Computed values

Crystal; System; Method; Remark; Result
O_i in a-Ga-Zn-O (Ga:Zn = 1:2); at a site where it rests at charge 0 as a peroxide ion, with O bonded to Ga at 1.86 Å, Zn at 2.09 Å, and O bonded to Zn at 1.91 Å, Zn at 2.12 Å; HSE06 (relaxed in HSE06); "a learned potential made the glass; not checked against measurements, and a related check on crystals missed; one site in one model; includes a lasting rearrangement of the glass; a lower form of another sort isn't counted"; "(-1/0) level's depth below the conduction band minimum 1.07 eV; (-2/-1) level's depth below the conduction band minimum 1.71 eV; acceptor ionization energy (-1/0) 1.73 eV; (-2/-1) level relative to the valence band maximum 1.09 eV"
a-InGaZnO4 with interstitial O; at a site where it rests at charge 0 as a peroxide ion, with O bonded to Ga at 2.04 Å, Zn at 2.16 Å, In at 2.27 Å, and O bonded to Ga at 2.06 Å, Ga at 2.15 Å, In at 2.42 Å; r²SCAN; "a learned potential made the glass; not checked against measurements, and a related check on crystals missed; a single hole may be bound too weakly; one site in one model; includes a lasting rearrangement of the glass; a lower form of another sort isn't counted"; "(-2/-1) level's depth below the conduction band minimum 1.12 eV; (-2/-1) level relative to the valence band maximum 0.32 eV"